First-principles data

We ran r2SCAN+rVV10 with HSE06 band edges on P21/c Co2Al9(101) on P42/nmc ZrO2(101) (remark: this method failed a lab check: a barrier's change between two metals on one substrate) and found that its electron barrier is 1.60 eV and its hole barrier is 4.09 eV.

When the HfSiO<sub>4</sub>(100)/TiAl(101) interface is calculated with r2SCAN+rVV10 with HSE06 band edges, the electron barrier is 2.25 eV.

We ran r2SCAN+rVV10 with HSE06 band edges on the tetragonal zirconia-structured ZrO<sub>2</sub>(001)/Ga(010) interface and found that its electron barrier is 1.08 eV.

We ran r2SCAN+rVV10 with HSE06 band edges on the HfSiO<sub>4</sub>(100)/Pb(001) interface and found that its electron barrier is 2.21 eV.

We ran r2SCAN+rVV10 with HSE06 band edges on rhombohedral SrCN<sub>2</sub>(11-20) with an orthorhombic Fe<sub>3</sub>C(010) overlayer (remark: this method failed a lab check: a barrier's change between two metals on one substrate) and found that its electron barrier is 1.99 eV and its hole barrier is 2.42 eV.

When the Zr<sub>0.8</sub>Ti<sub>0.2</sub>O<sub>1.45</sub>N<sub>0.36</sub>/4H-SiC interface is calculated with r2SCAN with hybrid band edges (remark: a learned potential made the glass; this method failed a lab check: barrier for electrons), the electron barrier is -0.274 eV.

When the Ga<sub>2</sub>Zn<sub>2</sub>O<sub>5</sub>/4H-SiC interface is calculated with r2SCAN with hybrid band edges (remark: a learned potential made the glass; this method failed a lab check: barrier for electrons), the electron barrier is -1.129 eV.

When Pt(001) on Ta3N5(110) (pseudobrookite structure) is calculated with r2SCAN+rVV10 with HSE06 band edges, the electron barrier is 0.93 eV.

We ran r2SCAN with HSE06 band edges on TiSi2 on Si(001), with segregated B (remark: this method failed its lab check) and found that its electron barrier is 0.60 eV and its hole barrier is 0.52 eV.

When ZrN on BP(001) is calculated with r2SCAN with HSE06 band edges (remark: this method failed a lab check: a barrier's change between two contacts on one III–V crystal; this method failed a lab check: a barrier's change between two nitrides or other such compounds on Si or Ge), the electron barrier is 1.52 eV and the hole barrier is 0.43 eV.

When Pd5B2 on ZnO(000-1) is calculated with r2SCAN with HSE06 band edges (remark: this method failed its lab check), the electron barrier is 0.17 eV and the hole barrier is 2.33 eV.

We ran r2SCAN+rVV10 with HSE06 band edges on trigonal SrMg<sub>2</sub>As<sub>2</sub>(10-11) with a tetragonal Nb<sub>4</sub>O<sub>5</sub>(101) overlayer (remark: this method failed a lab check: a barrier's change between two metals on one substrate) and found that its electron barrier is 0.73 eV and its hole barrier is 1.13 eV.